First-principles data

wurtzite Al0.75Sc0.25N with La on 8.33% of the cation sites, (0001) film at +3% biaxial strain, one quasi-random Al32Sc12La4N48 cell, lowest unconstrained path found for polarization reversal in 48 formula units; HSE06 on r2SCAN+rVV10 geometries (remark: not checked against measurements); barrier height for polarization switching: 45.5 meV per formula unit
oxygen interstitial (O_i) in amorphous Ga2O3, peroxo species when q = 0, r(O–Ga) = 1.93, 1.96 Å and, for the partner atom, r(O′–Ga) = 2.03, 2.12 Å; HSE06 (relaxed in HSE06) (remark: a learned potential made the glass; not checked against measurements, and a related check on crystals missed; the RPA puts such levels lower in energy; one site in one model); charge-state transition level (0/-2) under the CBM: 1.79 eV
splitting of adsorbed SiHN(CH3)2 into adsorbed SiN(CH3)2 and one hydrogen adatom on the silicon-terminated (210) face of TiSi (axis lengths b < c < a); harmonic transition-state theory on optB88-vdW//rev-vdW-DF2 (remark: the same calculation in rev-vdW-DF2 missed its lab check on barriers); log10 of the forward rate constant in s⁻¹ at 200 °C: 7.8; log10 of the forward rate constant in s⁻¹ at 300 °C: 8.8; log10 of the forward rate constant in s⁻¹ at 400 °C: 9.5; common logarithm of the rate constant of the back reaction in s⁻¹ per site, at 300 °C and unit coverages: 10.3
vacancy of Li at the 180° domain wall on (11-20) in R3c LiTaO3, on the Y wall with the defect in charge state -1 at (0.25, 0.25, 0.25) of the paraelectric parent's rhombohedral cell, one defect every 81 Å² of wall; PBEsol on r2SCAN+rVV10 geometries (remark: not checked against measurements; uncorrected for its images' field, which can attract the wall); binding energy between defect and domain wall, Eb > 0 for attraction: 0.058 eV; magnitude of the defect energy difference between the two domains: 0.002 eV
the reaction Ta(NH)I* + H* → Ta(NH)* + HI* on N-terminated ε-TaN(10-11); RPBE//rev-vdW-DF2 (remark: only an estimate, as no saddle converged; the top lies below the separated reactants or products); ΔE‡ from the separately adsorbed reactants: 2.63 eV
scission of surface-bound Ru(PF2)2(PF3) into surface-bound Ru(PF2)(PF3) and PF2 on Ru(0001); harmonic transition-state theory on r2SCAN+rVV10//rev-vdW-DF2 (remark: the same calculation in rev-vdW-DF2 missed its lab check on barriers); common logarithm of the rate constant of the back reaction in s⁻¹ per site, at 300 °C and unit coverages: 6.2
MnP-type PdSi(010) with 8.0 O atoms/nm², randomly deposited and annealed, sample-averaged (N = 2), 137 Å² surface area per cell; r²SCAN (remark: not checked against measurements); k∥-conserving fraction of electron reflection: 0.38; interband reflection fraction for electrons: 0.62
XeF2 on 4H-SiC(0001) terminated by one H atom per surface Si atom, non-dissociative adsorption, θ = 1.02 nm⁻²; rev-vdW-DF2//r2SCAN+rVV10 (remark: not checked against measurements; at best metastable, as a reacted form is lower in r2SCAN+rVV10); E_slab+ads − E_slab − E_ads,free: -0.17 eV